RPBE predicts that the (001) surface of Ag3Sb (space group Pmmn) has a RPBE adsorption energy of S of 0.25 eV.